Simulation summary

At the PET-OMAD-S+D3(BJ) (machine-learned potential) level, AgCuAl2S2Te2 (space group C2) shows a volume of 23 Å³ per atom.
At the r2SCAN+D3(BJ) level, Li2Ag2SeS (space group Pm) shows a volume of 18 Å³ per atom.